First-principles data

wurtzite gallium(III) nitride (P6₃mc), N-N pair (Nᵢ–Nᵢ), most stable configuration of each charge state
functional: HSE
remark: not checked against measurements
lowest eigenvalue of the elastic dipole tensor in charge state +2, with the Fermi level at the VBM (positive for lattice expansion): 10.4 eV
intermediate principal value of the force dipole tensor (elastic dipole, positive for dilation of the crystal) in the +2 charge state, E_F at the valence band top: 23.7 eV
largest principal value of the elastic dipole tensor in charge state +2 with the Fermi level at the VBM (positive for lattice expansion): 44.2 eV

monoclinic hafnium dioxide (P2₁/c), Mn substitutional on Hf (Mn_Hf), most stable configuration of each charge state
functional: HSE
remark: the supercell may bias an open shell's anisotropy; not checked against measurements
P_min (q = 0), lowest principal value of the elastic dipole tensor P_ij (P > 0 for expansion): -17.0 eV
P_2 (q = 0), elastic dipole tensor eigenvalue with P_1 ≤ P_2 ≤ P_3 (positive for expansion): -7.1 eV
highest principal component of the elastic dipole tensor, P_max (charge state 0, positive for expansion of the host): -1.4 eV